Computed values

compound & symmetry & system & functional & remark & result \\
\hline
ScZrSnN & P-3m1 & cell parameters taken from ScTiSnN & r2SCAN+SOC & - & density of states within about 0.2 eV of the Fermi energy 0.303 states/eV per atom \\
ordered SnS0.5Se0.5Te & Pm & - & rVV10 & doubtful: it relaxed to a cell whose proportions differ from the given one's by over 8% & density of states within about 0.2 eV of the Fermi energy 0.516 states/eV per atom \\
Ta2ZnAl & Amm2 & ε_biax = +2% in the (001) plane & BEEF-vdW & - & density of states within about 0.2 eV of the Fermi energy 0.498 states/eV per atom; ⟨v_F⟩ 3.696 10⁵ m/s; energy difference ΔE with respect to the unstrained lattice 12.61 meV/atom; average in-plane stress (σ_xx + σ_yy)/2 (tensile > 0) 6.059 GPa \\
In4NAs3 & P3m1 & at 6 GPa & TM & - & density of states within about 0.2 eV of the Fermi energy 0.095 states/eV per atom \\
LuO2 & P-1 & - & r2SCAN+SOC & - & density of states within about 0.2 eV of the Fermi energy 0.501 states/eV per atom \\
ZrPd3Au2 & Cmmm & ε_biax = +2% in the (001) plane & LAK & - & density of states within about 0.2 eV of the Fermi energy 0.309 states/eV per atom \\
Cd5SeTe4 & R-3m & - & optB86b-vdW & - & density of states within about 0.2 eV of the Fermi energy 0.400 states/eV per atom \\
Sb3Se2 & R-3m & - & DFT-r2SCAN & - & density of states within about 0.2 eV of the Fermi energy 0.589 states/eV per atom \\
NiAuBi3 & P21/m & under +6.75% shear between [010] and [001] & rev-vdW-DF2 & - & density of states within about 0.2 eV of the Fermi energy 0.450 states/eV per atom; energy difference ΔE with respect to the unstrained lattice 3.645 meV/atom; τ 0.757 GPa \\
YTiRuAg & P4mm & - & DFT (LDA) & - & density of states within about 0.2 eV of the Fermi energy 0.888 states/eV per atom; ⟨v_F⟩ 3.117 10⁵ m/s \\
ordered Pd4Te0.5S0.5 & P-4 & ε_biax = -2.4% in the (001) plane & r2SCAN+SOC & - & density of states within about 0.2 eV of the Fermi energy 0.452 states/eV per atom; energy difference ΔE with respect to the unstrained lattice 6.933 meV/atom; average in-plane stress (σ_xx + σ_yy)/2 (tensile > 0) -2.753 GPa \\
Ir2CoAl3 & P-3m1 & - & DFT-HSE06 & - & density of states within about 0.2 eV of the Fermi energy 0.208 states/eV per atom \\
MoAu & Pmmn & cell parameters taken from TaAu & DFT (LDA) & - & density of states within about 0.2 eV of the Fermi energy 0.819 states/eV per atom \\
PdPtAgAl & I4/mmm & - & DFT-PBEsol & - & density of states within about 0.2 eV of the Fermi energy 0.261 states/eV per atom; arithmetic mean of the Voigt and Reuss shear moduli 62.88 GPa; isotropic Young's modulus in the Voigt–Reuss–Hill (VRH) scheme 168.3 GPa; single-crystal elastic constant C11 241.4 GPa; single-crystal elastic constant C12 139.0 GPa; single-crystal elastic constant C13 145.1 GPa \\
Sn4S5 & I4/m & ε_biax = +2.4% in the (110) plane & DFT-HSE06 & doubtful: the cells may differ in a second way, such as a distortion that only some of them made, so their differences needn't come from the stated change & density of states within about 0.2 eV of the Fermi energy 0.094 states/eV per atom; energy difference ΔE with respect to the unstrained lattice -4.177 meV/atom; average in-plane stress (σ_xx + σ_yy)/2 (tensile > 0) 0.806 GPa \\
SnCu & P6/mmm & - & DFT (LDA) & - & density of states within about 0.2 eV of the Fermi energy 0.385 states/eV per atom; energy per atom referenced to the P63/mmc structure 115.2 meV/atom \\